[r²SCAN+D3(BJ)] monoclinic NbS8W3 (space group Cm, #8), -2% [010] uniaxial strain: density of states within about 0.4 eV of the Fermi level = 0.292 states/eV per atom, energy relative to the unstrained cell = 5.508 meV/atom, uniaxial stress, positive in tension = -4.755 GPa
[DFT-PBEsol] monoclinic HfN6Ti5 (space group C2/m, #12), +0.8% [100] uniaxial strain: density of states within about 0.4 eV of the Fermi level = 0.399 states/eV per atom, energy relative to the unstrained cell = 0.809 meV/atom, uniaxial stress, positive in tension = 3.617 GPa
[GFN1-xTB (tight binding)] hexagonal MoReS8W2 (space group P-6m2, #187) (remark: doubtful: it relaxed to a cell whose proportions differ from the given one's by over 8%): density of states within about 0.4 eV of the Fermi level = 0.207 states/eV per atom, shear modulus (Hill average) = 24.36 GPa, Young's modulus (Hill average) = 64.22 GPa, elastic constant C11 = 155.1 GPa, elastic constant C12 = 63.99 GPa, elastic constant C13 = 14.22 GPa
[rSCAN] tetragonal Au4Cr (space group I4/m, #87), non-spin-polarized (remark: doubtful): density of states within about 0.4 eV of the Fermi level = 1.367 states/eV per atom
[DFT-PBEsol] tetragonal HfNbO8Zr2 (space group P-4m2, #115), +2% [100] uniaxial strain (remark: doubtful): density of states within about 0.4 eV of the Fermi level = 0.252 states/eV per atom
[DFT (LDA)] orthorhombic Nb3O8Ta (space group Pmmm, #47): density of states within about 0.4 eV of the Fermi level = 0.467 states/eV per atom
[DFT (r2SCAN)] trigonal Se6Ta3Te2W (space group P3m1, #156) (remark: doubtful): density of states within about 0.4 eV of the Fermi level = 0.523 states/eV per atom
[DFT-PBEsol] tetragonal Mn3OPt (space group P-4m2, #115): density of states within about 0.4 eV of the Fermi level = 0.942 states/eV per atom, largest spin moment on one atom = 2.732 μB
[DFT-PBE] trigonal Nb3Se4Te4V (space group P3m1, #156), biaxial ε∥ = +1%, (10-10) plane (remark: doubtful): density of states within about 0.4 eV of the Fermi level = 0.702 states/eV per atom, spin polarisation near the Fermi level = -3.35 %
[PW91] monoclinic Al8C3Si3 (space group C2/m, #12): density of states within about 0.4 eV of the Fermi level = 0.247 states/eV per atom
[DFT-PBEsol] monoclinic Al5Cu6 (space group C2/c, #15), biaxial ε∥ = +2%, (001) plane: density of states within about 0.4 eV of the Fermi level = 0.336 states/eV per atom, energy relative to the unstrained cell = 4.682 meV/atom, mean in-plane stress, positive in tension = 2.454 GPa
[PW91] tetragonal Nb3Ru8Ti (space group P-4m2, #115), constrained to the TiNb3Co8 lattice: density of states within about 0.4 eV of the Fermi level = 0.924 states/eV per atom
[DFT (LDA)] W2Sn2S5Se3 (space group Cm) (remark: doubtful: the average over energy may be far from the value at the Fermi level itself, and can even change the other way): density of states within about 0.4 eV of the Fermi level = 0.412 states/eV per atom
[DFT-PBEsol] orthorhombic O4TiW (space group Pnc2, #30), -1.6% [100] uniaxial strain: density of states within about 0.4 eV of the Fermi level = 0.624 states/eV per atom, energy relative to the unstrained cell = 2.326 meV/atom, uniaxial stress, positive in tension = -4.184 GPa
[PBE+D3(BJ)] W3VS8 (space group P-6m2), -1.5% biaxial strain in the (0001) plane: density of states within about 0.4 eV of the Fermi level = 0.171 states/eV per atom, spin polarisation near the Fermi level = -17.51 %, largest spin moment on one atom = 0.663 μB, energy relative to the unstrained cell = 7.357 meV/atom, mean in-plane stress, positive in tension = -4.512 GPa
[DFT (r2SCAN)] tetragonal In6NSb5 (space group P-4m2, #115): density of states within about 0.4 eV of the Fermi level = 0.127 states/eV per atom
[DFT-PBEsol] rhombohedral F5Hg5LiO3 (space group R3m, #160) (remark: doubtful): density of states within about 0.4 eV of the Fermi level = 0.103 states/eV per atom
[DFT (r2SCAN)] trigonal C4Ta5Ti3 (space group P3m1, #156), biaxial ε∥ = -3%, (0001) plane: density of states within about 0.4 eV of the Fermi level = 0.570 states/eV per atom, energy relative to the unstrained cell = 40.22 meV/atom, mean in-plane stress, positive in tension = -16.78 GPa
[DFT-PBE] orthorhombic NbO8RuW2 (space group Cmmm, #65) (remark: doubtful): density of states within about 0.4 eV of the Fermi level = 0.317 states/eV per atom
[rev-vdW-DF2] monoclinic Mo3ReS4Te4 (space group Pm, #6), +2.4% biaxial (001) strain at constant perpendicular cell length: density of states within about 0.4 eV of the Fermi level = 0.400 states/eV per atom, energy relative to the unstrained cell = 14.97 meV/atom, mean in-plane stress, positive in tension = 4.559 GPa
[DFT-PBEsol] orthorhombic FeMoNi2P2 (space group Amm2, #38), biaxial ε∥ = +2%, (001) plane: density of states within about 0.4 eV of the Fermi level = 0.659 states/eV per atom, spin polarisation near the Fermi level = -30.62 %, largest spin moment on one atom = 1.976 μB, energy relative to the unstrained cell = 8.804 meV/atom, mean in-plane stress, positive in tension = 6.232 GPa
[DFT-PBE] BiPd (space group Cmc21), +1.5% uniaxial strain along [100], other dimensions held: density of states within about 0.4 eV of the Fermi level = 0.476 states/eV per atom, energy relative to the unstrained cell = 1.661 meV/atom, uniaxial stress, positive in tension = 1.611 GPa
[DFT (r2SCAN)] CuIr2P2I2 (space group F-43m) (remark: doubtful): density of states within about 0.4 eV of the Fermi level = 0.502 states/eV per atom
[r²SCAN+rVV10] orthorhombic CdSe6Sn5 (space group Cmm2, #35), +1% [010] uniaxial strain: density of states within about 0.4 eV of the Fermi level = 0.126 states/eV per atom
[DFT (LDA)] ZrTiN2 (space group P3m1), -0.5% biaxial strain in the (0001) plane: density of states within about 0.4 eV of the Fermi level = 0.365 states/eV per atom, energy relative to the unstrained cell = 0.795 meV/atom, mean in-plane stress, positive in tension = -2.458 GPa
[DFT-PBE] monoclinic Al10Cu3PtRh (space group Pm, #6): density of states within about 0.4 eV of the Fermi level = 0.336 states/eV per atom
[PW91] tetragonal Al2NbNi9 (space group P4/mmm, #123), -1.5% [100] uniaxial strain (remark: doubtful): density of states within about 0.4 eV of the Fermi level = 0.492 states/eV per atom
[DFT (r2SCAN)] tetragonal Cd5Li2 (space group P4/mbm, #127), constrained to the Li2Sn5 lattice (remark: doubtful): density of states within about 0.4 eV of the Fermi level = 0.334 states/eV per atom
[DFT-PBE] trigonal C6Nb3Si2Zr (space group P3m1, #156): density of states within about 0.4 eV of the Fermi level = 0.292 states/eV per atom
[DFT-PBEsol] rhombohedral CoIr (space group R-3m, #166), biaxial ε∥ = -0.5%, (0001) plane: density of states within about 0.4 eV of the Fermi level = 1.281 states/eV per atom, largest spin moment on one atom = 1.430 μB, energy relative to the unstrained cell = 1.471 meV/atom, mean in-plane stress, positive in tension = -3.697 GPa
[DFT-PBE] orthorhombic HfSi2Ta (space group Pmm2, #25), under an applied pressure of 2.5 GPa: density of states within about 0.4 eV of the Fermi level = 0.462 states/eV per atom
[DFT-PBE] hexagonal B12HgLi (space group P6/mmm, #191), constrained to the LiHgC12 lattice: density of states within about 0.4 eV of the Fermi level = 0.364 states/eV per atom